Calculated properties

* AgPt2W (P4/mmm): r2SCAN meta-GGA Bader partial charge averaged over W sites 1.10 e, Bader partial charge averaged over Pt sites -0.62 e, Bader partial charge averaged over Ag sites 0.14 e
* trigonal Mn2O7Sb2: r²SCAN+U energy above the hull (EAH) 21 meV atom⁻¹, ρ_calc 5.89 g/cm^3, formation energy E_f calculated with spin–orbit coupling (SOC) -1.806 eV atom⁻¹
* Sr2Pb2ErCu3O8 (P4/mmm): r²SCAN shifted to the HSE06 gap (remark: 4f levels left out) computed offset of the absorption onset above the band gap 0.06 eV, direct-transition absorption onset at α = 10 × 10⁴ cm⁻¹ 2.80 eV, absorption coefficient at 589 nm from direct transitions 0.00 per μm, ideal solar cell efficiency η (thickness L = 0.5 μm, direct absorption) 15.2 %
* GaRhZr6 (R-3): r2SCAN meta-GGA number of electrons in occupied 4d states per Zr atom 3.1, DOS-weighted average of E − EF over occupied Zr 4d states -1.51 eV, number of electrons in occupied 4d states per Rh atom 8.2, DOS-weighted average of E − EF over occupied Rh 4d states -2.74 eV, number of electrons in occupied 4s states per Ga atom 1.2, DOS-weighted average of E − EF over occupied Ga 4s states -6.70 eV
* Sc4NiGa (P21/m): r2SCAN meta-GGA nearest-neighbour bond length d(Sc–Ni) 2.44 Å, nearest-neighbour bond length d(Sc–Ga) 2.78 Å
* As4La2Pt3Ru (P-4m2): r2SCAN meta-GGA number of electrons in occupied 5d states per Pt atom 8.8, DOS-weighted average of E − EF over occupied Pt 5d states -4.18 eV, number of electrons in occupied 4s states per As atom 1.6, DOS-weighted average of E − EF over occupied As 4s states -11.91 eV, number of electrons in occupied 4p states per As atom 3.5, DOS-weighted average of E − EF over occupied As 4p states -4.59 eV
* PrPt2B2C (I4/mmm): r2SCAN meta-GGA K0 207 GPa
* CuGe3Ni4Y2 (P-4m2): r2SCAN meta-GGA ΔHf -0.62 eV atom⁻¹